First-principles data

formula; system; functional; remark; energy relative to the bulk wurtzite (P63mc) phase and free H2O at 0 K [meV per cation]
freestanding GaN thin film with (11-20) orientation and 10 cation layers derived from the wurtzite structure (P63mc); surface loading of 3 H2O for every 29 Å² of each face; r²SCAN+rVV10; not checked against measurements; -203.1
freestanding ZnO thin film with (11-20) orientation and 10 cation layers derived from the wurtzite structure (P63mc); surface loading of 4 H2O for every 29 Å² of each face; PBEsol on r²SCAN+rVV10 geometries; not checked against measurements; -169.6
freestanding AlN thin film with (10-10) orientation and 6 cation layers derived from the wurtzite structure (P63mc); 3 adsorbed H2O per face in a 2×1 cell (31 Å²); LDA on r²SCAN+rVV10 geometries; not checked against measurements; -307.2